Calculated properties

* Na3NpGe2Te6 (space group #12): r2SCAN+rVV10 Fermi-level density of states 0.37 per eV per atom
* Na3Ce3TiS8 (space group #166): r2SCAN Fermi-level density of states 0.46 per eV per atom
* Y2Cu4GaSi3 (space group #115): r2SCAN Fermi-level density of states 0.29 per eV per atom
* PrMgNi4 (space group #216): r2SCAN Fermi-level density of states 0.56 per eV per atom
* CoRhAl2 (space group #123): r2SCAN Fermi-level density of states 0.18 per eV per atom
* Fe2Co3Pt3 (space group #47): r2SCAN Fermi-level density of states 0.47 per eV per atom
* BaAgSb2 (space group P4/nmm): r2SCAN+rVV10 Fermi-level density of states 0.77 per eV per atom
* CoIr6Zn (space group #12): r2SCAN Fermi-level density of states 0.65 per eV per atom